Computed values

formula, symmetry, system, functional, result
"Si: silicon with 2 Sb added and 1 Si removed, in charge state +1, structure 6db6e7", -, -, DFT-r2SCAN, energy referenced to the starting point 0.01 eV
NaCeNTe, P4/nmm, (001) surface, r2SCAN+rVV10, surface formation energy 0.38 J/m^2